Calculated properties

rev-vdW-DF2 predicts that the band of the O-H stretch of weakly hydrogen-bonded OH bonded to two Al (the lower in wavenumber of 2 such; one mode per cell) at the reacting site after the step O-H* + SiMe2(NMe2)2 → O-SiMe2(NMe2)* + HNMe2 on (0001)-oriented α-Al2O3 with a hydroxylated surface (15.3 bridging OH sites/nm²) (computational cell 1.4 nm² in area) (remark: such values missed their lab check in r2SCAN+rVV10; the product may have lower forms) has a harmonic wavenumber of 3722 1/cm.
HSE06 gives LaRhSn (space group #189) (relaxed using the r2SCAN functional) an a-axis ρ₀λ figure of merit in the constant-mean-free-path approximation of 21.6 ×10⁻¹⁶ Ω m², a ρλ along the c axis at constant λ of 17.7 ×10⁻¹⁶ Ω m² and a ρ0λ from the directionally averaged conductivity in the constant-mean-free-path approximation of 20.1 ×10⁻¹⁶ Ω m².
rev-vdW-DF2 gives the band of the Ge-H stretch of GeH bonded to three Si (one mode per cell) at the reacting site before the step Si-H* + MoO2Cl2 → Si-MoO2Cl* + HCl on Si0.5Ge0.5(100)-(2×1) at 1 ML H coverage (one H on each dimer atom) (computational cell 1.2 nm² in area) (remark: one random arrangement of the alloy) an avg. bond length (stretching bonds) of 1.554 Å.
CCSD(T)//ωB97X-D3(BJ) gives the gas-phase dissociation MoClBr4 → MoBr4 + Cl (remark: not checked against measurements; some of this molecule's thresholds have a large triples correction) a BDE(0 K) of 1.85 eV.
HSE06 ΔSCF gives the mean line of the regular As atoms inside the In0.5Al0.5As in a stack of epitaxial In0.5Al0.5As on In0.5Ga0.5As(001) with no misfit strain relaxation (remark: one small model of the interface; the alloy is an ordered stand-in; includes this model's interface dipole) an As 3d binding-energy shift from gaseous AsH3, with the solid referenced to the VBM of In0.5Ga0.5As and the gas to the vacuum level of -8.53 eV.
transition-state theory on optB88-vdW//r²SCAN+rVV10 gives the reaction O-H* + Ru(chd)(CO)3 → O-Ru(CO)3(chd·H)* (Ru(chd)(CO)3 = tricarbonyl(1,3-cyclohexadiene)ruthenium) at a full inhibitor layer of (dimethylamino)trimethylsilane (bound by SiMe3(NMe2) + H* → SiC3H9* + C2H7N; 2.8 per nm²) on a-SiO2 slab with 4.1 surface OH per nm² (A = 1.45 nm², P = 10 Pa) (remark: not checked against measurements; from a constrained structure, not a true saddle; one patch of a glass that a learned potential made; the slab has a lower form; with estimated vibrations) a decadic logarithm of the rate coefficient in s⁻¹ for reaction out of the adsorbed state at 250 °C of -32.3.
transition-state theory on optB88-vdW//r²SCAN+rVV10 (no better than guessing on published processes) gives the initial uptake of tetrakis(dimethylamido)hafnium after the inhibitor 1,3-dimethylimidazol-2-ylidene (100 Pa; a layer with a one-molecule gap in each cell wherever it stays) on bare W(110) versus amorphous Si3N4 with 4.3 NH2 and 4.3 NH per nm² (precursor pressure of 10 Pa) (remark: r2SCAN+rVV10 missed its lab check on sticking probabilities; first steps on ideal surfaces, not a film's selectivity; one patch of a glass that a learned potential made; the slab has a lower form; this approach missed its lab check on selectivity; uptake on W(110) is rough) an orders of magnitude by which uptake on W(110) is faster than on Si3N4 at 150 °C of -4.6, an orders of magnitude by which uptake on W(110) is faster than on Si3N4 at 250 °C of -4.1 and an orders of magnitude by which uptake on W(110) is faster than on Si3N4 at 350 °C of -3.5.
rev-vdW-DF2 predicts that Ti in place of one Mo atom 0.6 Å below the Si-terminated Mo3Si(110) surface has a z(Ti) − z(top atoms of clean surface) of -0.49 Å, an off-site displacement of Ti of 0.08 Å, a r(Ti–nearest Mo) of 2.56 Å, a r(Ti–nearest Si) of 2.63 Å, a Bader charge on Ti of 1.17 e and a largest host-lattice atomic displacement u_max of 0.04 Å.